Simulation summary

Q: What does HSE06 hybrid DFT give for an O vacancy with added H near the interface of amorphous Al2O3 on amorphous SiO2 (1.2 Å into the amorphous Al2O3 from interface 2) (remark: one site in one model; a metastable level; this method missed its lab check)?
A: The +1/0 CTL referenced to the VBM of amorphous Al2O3 is 5.12 eV and the 0/-1 CTL referenced to the VBM of amorphous Al2O3 is 3.22 eV.

Q: What does HSE06 hybrid DFT give for V_O near the Al2O3/InP(001) interface (In-terminated InP) (3.5 Å into the amorphous Al2O3 from interface 1, the upper cation-terminated (001) face of InP against Al2O3, at a site bonded to 3 Al) (remark: one site in one model; one charge is only metastable; includes a wider rearrangement of the stack; a lower structure may be missing; this method missed its lab check)?
A: The +2/0 CTL referenced to the VBM of amorphous Al2O3 is 3.22 eV and the energy from the +2/0 transition level up to the amorphous Al2O3 CBM is 2.22 eV.